{"compound": "CuPdAu7", "space_group": "P-31m", "method": "TM", "remark": "doubtful: it includes the strain energy of another functional's geometry", "enthalpy of formation [eV atom⁻¹]": -0.02}
{"compound": "FeCo3Al2", "space_group": "P4/mmm", "method": "MACE-MPA-0 (machine-learned potential)", "enthalpy of formation [eV atom⁻¹]": -0.41}
{"compound": "MgLu2O4", "space_group": "Cmce", "method": "SevenNet-l3i5 (machine-learned potential)", "enthalpy of formation [eV atom⁻¹]": -3.20}
{"compound": "Ga2Te3", "space_group": "P61", "method": "GGA-PBEsol", "enthalpy of formation [eV atom⁻¹]": -0.27, "experiment": "Ga2Te3 (F-43m): formation enthalpy -193 kJ/mol (298 K, calorimetry)"}
{"compound": "La2PdGa3", "space_group": "Fmmm", "method": "rMS-RPBEl", "remark": "doubtful: it includes the strain energy of another functional's geometry", "enthalpy of formation [eV atom⁻¹]": -0.78}
{"compound": "MoSbBi", "space_group": "C2/m", "method": "r2SCAN+rVV10", "enthalpy of formation [eV atom⁻¹]": 0.10}
{"compound": "PuBi", "space_group": "Fm-3m", "method": "GGA-PBEsol", "remark": "doubtful", "enthalpy of formation [eV atom⁻¹]": -0.39, "experiment": "formation enthalpy -117 kJ/mol (298 K)"}
{"compound": "BaAg2MnS4", "space_group": "I222", "method": "SevenNet-0 (machine-learned potential)", "remark": "doubtful: it relaxed to a cell whose proportions differ from the given one's by over 8%", "enthalpy of formation [eV atom⁻¹]": -0.73}
{"compound": "RuCo4Ga3", "space_group": "P4/mmm", "method": "GGA-PBEsol", "enthalpy of formation [eV atom⁻¹]": -0.19}
{"compound": "Ta4AuC2Sb", "space_group": "P-6m2", "method": "r²SCAN", "enthalpy of formation [eV atom⁻¹]": -0.42}
{"compound": "RhAl3", "space_group": "P63/mmc", "method": "LDA", "enthalpy of formation [eV atom⁻¹]": -0.65}
{"compound": "ordered Mg0.5Cd0.5S0.5Te0.25Se0.25", "space_group": "P4/mmm", "method": "PET-MAD-S 1.6 (machine-learned potential)", "enthalpy of formation [eV atom⁻¹]": -0.95}
{"compound": "Ta2Mo3", "space_group": "C2/m", "method": "SCAN", "enthalpy of formation [eV atom⁻¹]": -0.11}
{"compound": "Lu3CAs", "space_group": "Cmcm", "method": "BEEF-vdW", "enthalpy of formation [eV atom⁻¹]": -0.76}
{"compound": "CuS2C2O6F6", "space_group": "P-1", "method": "r²SCAN", "remark": "doubtful: it includes the strain energy of another functional's geometry", "enthalpy of formation [eV atom⁻¹]": -1.44}
{"compound": "TiNiAl2", "space_group": "P4/mmm", "method": "MS-PBEl", "enthalpy of formation [eV atom⁻¹]": -0.58}